First-principles data

Ta4NbCN4 (P3m1) by rSCAN (remark: doubtful: it includes the strain energy of another functional's geometry) => ΔHf -1.16 eV atom⁻¹
Al2Co (Fm-3m) by PBEsol+DMFT => computed band gap 0.00 eV
GaSbAs2 (R-3m) by PBEsol => crystal density 6.702 g/cm³, avg. NN distance rNN 2.729 Å, lattice parameter a 3.910 Å, unit-cell edge length c 19.16 Å, mean bond length between the Sb site and its 6 nearest neighbours 2.844 Å
ordered Zn0.5Cd0.5Te (Pmc21) by B3LYP => computed band gap 2.08 eV
LiMgBO3 (P-1) by LDA => V/N 9.2 Å3/atom
MgHfN2 (R-3m) by LDA => V/N 10.9 Å3/atom
Mg5S2Se3 (Imm2) by TPSSh => computed band gap 3.61 eV
In5CoLa (P4/mmm) by r2SCAN => phonon resistivity ρph perpendicular to c at T = 300 K 13.17 micro-ohm cm, phonon resistivity ρph parallel to c at T = 300 K 23.47 micro-ohm cm, electron-phonon interaction constant lambda 0.229, conduction-electron mean free path at 300 K 12.95 nm
Al4CuAg3 (P4/mmm) by HSE06 => lowest zone-center optical phonon frequency (negative if imaginary) 28.41 cm-1
Pb4Si3C (P3m1) by HSE12 => lowest zone-center optical phonon frequency (negative if imaginary) 31.91 cm-1
Mo3TaTi2 (P2/m) by LAK (remark: doubtful: it includes the strain energy of another functional's geometry) => ΔHf -0.03 eV atom⁻¹
RbAlTe2 (I4/mcm) by TPSS => V/N 35.2 Å3/atom
Mo2Ti3 (R-3m) by LAK => V/N 17.0 Å3/atom
Al5GaSbAs5 (P3m1), biaxially strained by -1.5% in the (0001) plane by r2SCAN => computed band gap 0.67 eV
TaZr3C (Pm-3m) by LDA+SOC => ΔHf -0.17 eV atom⁻¹
SnI3 (C2/m) by HSE06+D3 => computed Eg (direct) 2.660 eV